DFT results

Ni8GeAs2 (No. 12) was studied in r²SCAN, where its real part of the dielectric function at 633 nm equals -4.5 and its imaginary part of the relative permittivity at 633 nm equals 18.
PdHoLaTe3 (No. 11) was studied in r2SCAN+rVV10, where its electric field gradient Vzz at La equals 6.93 ×10²¹ V/m², its ηQ(La) equals 0.72, its La quadrupolar coupling constant CQ (absolute value) equals 34.5 MHz, its highest pure quadrupole resonance frequency of lanthanum equals 6.98 MHz, its electric field gradient Vzz at Pd equals 1.16 ×10²¹ V/m² and its ηQ(Pd) equals 0.70.
InFe8Hf3 (No. 160) was studied in r²SCAN, where its N(EF) equals 0.63 per eV per atom.
AlNa2RbF6 (No. 14) was studied in r²SCAN, where its Rb 4p orbital occupancy per atom equals 6.0, its rubidium 4p band centre (filled states only, valence band top at zero) equals -7.11 eV, its Al 3p orbital occupancy per atom equals 0.5, its aluminum 3p band centre (filled states only, valence band top at zero) equals -2.61 eV, its F 2p orbital occupancy per atom equals 5.8 and its fluorine 2p band centre (filled states only, valence band top at zero) equals -1.30 eV.
FeSbTe (No. 31) was studied in r²SCAN, where its largest spin magnetic moment in an atom-centered sphere equals 1.51 μ_B, its avg. spin splitting (VBM − 1 eV to VBM) equals 0.062 eV, its avg. spin splitting (CBM to CBM + 1 eV) equals 0.074 eV, its maximal spin polarization P of the charge current equals 15 % and its total energy of the lowest non-AM ordering minus that of the lowest AM ordering equals 16 meV per magnetic atom.
Within r²SCAN, Pd3Sc2Si2 (No. 55) is found to have a σ_abs/V for a small spherical nanoparticle in water at λ = 400–700 nm of 14 μm²/μm³ and a σ_abs/V for a small spherical nanoparticle in water at λ = 700–1350 nm of 4.2 μm²/μm³.
Zr5Pb3 (P63/mcm) was studied in r²SCAN, where its calculated VBM–CBM gap equals 0.00 eV. In experiments on it, the band gap is 0 eV (D8_8, a metal, no gap).
Within r²SCAN, La2Pd4InAl (P-3m1) (remark: metallic, and in good metals electrons carry most of the heat) is found to have a B/G of 2.82, a longitudinal speed of sound of 3.98 km s⁻¹, a shear sound velocity of 1.95 km s⁻¹, a Debye-averaged speed of sound of 2.19 km s⁻¹, a Debye temp. of 235 K and a minimum phonon thermal conductivity of 0.57 W/mK.
Within r2SCAN+rVV10, C16H14F2N2O2 (No. 2) is found to have an average QTAIM charge of C of 0.30 e, an average QTAIM charge of H of 0.13 e, an average QTAIM charge of O of -1.25 e, an average QTAIM charge of N of -1.34 e and an average QTAIM charge of F of -0.67 e.
BaPd2GaSn (P4/nmm) was studied in r²SCAN, where its Ga 4p orbital occupancy per atom equals 2.2, its barycentre of the filled part of the Ga 4p band referenced to the Fermi energy equals -2.40 eV, its Sn 5s orbital occupancy per atom equals 1.5, its barycentre of the filled part of the Sn 5s band referenced to the Fermi energy equals -7.20 eV, its Sn 5p orbital occupancy per atom equals 2.8 and its barycentre of the filled part of the Sn 5p band referenced to the Fermi energy equals -2.77 eV.
Within r²SCAN, IrBiSr2O6 (No. 148) is found to have an Ir spin moment magnitude (with SOC) of 0.61 μ_B.
Au2LaSr (No. 123) was studied in r²SCAN, where its N(EF) including spin-orbit coupling equals 0.77 per eV per atom.
Zr5ZnAl4 (P4/mmm) was studied in r²SCAN, where its mean atomic volume equals 19.1 Å³/atom.
FeMnB (No. 63) was studied in r²SCAN, where its ε2^inter(3 eV) equals 14 and its ε2^inter(5 eV) equals 7.9.
RuMgO4 (No. 30) was studied in r²SCAN, where its electric field gradient Vzz at Mg equals -0.95 ×10²¹ V/m², its ηQ(Mg) equals 0.35, its Mg quadrupolar coupling constant CQ (absolute value) equals 4.56 MHz, its highest pure quadrupole resonance frequency of magnesium equals 1.34 MHz, its electric field gradient Vzz at Ru equals -12.6 ×10²¹ V/m² and its ηQ(Ru) equals 0.61.
Within r²SCAN, recoil-free γ-ray resonance absorption by antimony-121 in Cu5Sb (No. 65) is found to have a δIS (Sb, rel. to InSb) of 1.10 mm/s, an eQV_zz(Sb) of -2.07 mm/s, an electric field gradient Vzz at Sb of 4.73 ×10²¹ V/m² and a ηQ(Sb) of 0.22.
Na2NpO2Br4 (C2/m) was studied in r2SCAN+rVV10, where its effective mass mn* for electrons 18° away from [101] equals 17 m_0.
Within HSE06, YAcB2O6 (No. 15) is found to have a calculated VBM–CBM gap of 6.47 eV.
Within r2SCAN+rVV10 shifted to the HSE06 gap, C11H4F3NS (No. 2) is found to have a n (λ = 589 nm, E nearly ⊥ bc) of 1.53, a principal refractive index at 589 nm (25° from b) of 2.04 and a RI at 589 nm (34° from the c axis) of 2.26.
Within r2SCAN+U, SnNpKCl6 (No. 163) is found to have a dNN(Np–Cl) of 2.77 Å, a dNN(Sn–Cl) of 2.84 Å and a dNN(K–Cl) of 3.17 Å.
Within r2SCAN+rVV10, K3Pu3GeS8 (R-3m) is found to have a Pu local moment of 4.37 μ_B and a Ge local moment of -0.10 μ_B.
Zn5Zr4Hf (No. 123) was studied in r²SCAN, where its dNN(Hf–Zn) equals 2.84 Å and its dNN(Zr–Zn) equals 2.87 Å.
PdCsH3 (No. 194) was studied in r²SCAN, where its ΔHf equals -0.24 eV/atom.
InTiRh2 (No. 123) was studied in r²SCAN, where its N(EF) equals 0.58 per eV per atom.
Within r2SCAN+U, NbCrLi4O6 (No. 5) is found to have a density-of-states mass of conduction electrons of 2.7 m_0, an effective DOS Nc (T = 300 K) of 1.1e+20 per cm³, an E(next same-spin CB) − E(lowest CB) of 0.14 eV, a mh* of 44 m_0, a mdh* of 27 m_0 and a valence band effective density of states Nv at 300 K of 3.5e+21 per cm³.
Ag2PtSc8 (No. 12) was studied in r²SCAN, where its magnetic moment equals 0.00 μ_B/atom.
Within r2SCAN+rVV10, YLaGeSe (No. 160) is found to have an interband ε2 averaged over 800–2500 nm of 14.
Ti2Ta2Ir (I4/mmm) was studied in r²SCAN, where its ε2^inter(3 eV) equals 17 and its ε2^inter(5 eV) equals 13.
Within r2SCAN+U, LiNiS2O8 (No. 1) is found to have an average QTAIM charge of Li of 0.92 e, an average QTAIM charge of Ni of 1.54 e, an average QTAIM charge of S of 4.10 e and an average QTAIM charge of O of -1.33 e.
WMo14Cr (P4/mmm) was studied in r²SCAN, where its plasma frequency equals 5.43 eV, its √⟨v_F²⟩ equals 5.91 ×10⁵ m/s, its ρλ equals 10.9 ×10⁻¹⁶ Ω m², its minimum unscreened plasma frequency equals 5.43 eV, its largest principal plasma frequency equals 5.44 eV and its resistivity–mean free path product along the best axis equals 10.8 ×10⁻¹⁶ Ω m².
Within r²SCAN, CuLa2SbS6 (No. 14) is found to have an elastic stiffness constant C44 of 41.3 GPa, an elastic stiffness constant C55 of 28.1 GPa, an elastic stiffness constant C66 of 20.4 GPa, an elastic stiffness constant C15 of 5.3 GPa, an elastic stiffness constant C25 of 3.9 GPa and an elastic stiffness constant C35 of -0.4 GPa.
NpHgTl2Br8 (No. 10) was studied in r2SCAN+rVV10, where its dNN(Hg–Br) equals 2.47 Å, its dNN(Np–Br) equals 2.77 Å and its dNN(Tl–Br) equals 3.19 Å.